First-principles data

Crystal  Space group  Functional  Result
MoO$_4$Ta  Cmmm  r²SCAN+U shifted to the HSE06 gap  long-wavelength index of refraction 2.37; high-frequency dielectric constant ε$_∞$ 5.61; refractive index at a wavelength of 589 nm 2.54; optical birefringence (λ → ∞) 0.322; birefringence (λ = 589 nm) 0.449; photon energy at which the direct absorption coefficient reaches 1 μm⁻¹ 2.37 eV
BiSc$_2$  P4/nmm  r²SCAN  worst-axis ρ$_{0λ}$ 58.7 ×10⁻¹⁶ Ω m²; spin polarization of the current 8 %
FeGaRuTa  F$\bar{4}$3m  r²SCAN shifted to the HSE06 gap  long-wavelength index of refraction 4.62; high-frequency dielectric constant ε$_∞$ 21.4; refractive index at a wavelength of 589 nm 5.45; photon energy at which the direct absorption coefficient reaches 1 μm⁻¹ 1.45 eV; calculated blueshift of the absorption onset from the bandgap 0.33 eV; photon energy at which the direct absorption coefficient reaches 10 μm⁻¹ 1.66 eV
MgO$_{12}$Pu$_3$Rb$_2$  R$\bar{3}$m  r²SCAN  conduction-band effective mass parallel to the ab plane 17 m₀
Co3Si7  Im-3m  r²SCAN  bulk modulus 185 GPa
Br$_6$LiSn$_2$  Pnnm  r²SCAN+rVV10  unscreened free-electron (Drude) plasma energy 1.64 eV; lowest unscreened intraband plasma energy over electric-field directions 0.56 eV; lowest plasmon energy ħω_pl 1.03 eV; onset of interband transitions 0.38 eV; transparency bandwidth above the plasmon resonance 0.00 eV; solar absorptance α$_s$ (opaque) 83 %
AgBa$_2$Co$_3$F$_{12}$  C2/m  HSE06  calculated direct band gap 2.56 eV
Bi(BF4)3  P63/m  r²SCAN  magnitude of the B quadrupole coupling constant 1.13 MHz; highest nuclear quadrupole resonance frequency of boron 0.566 MHz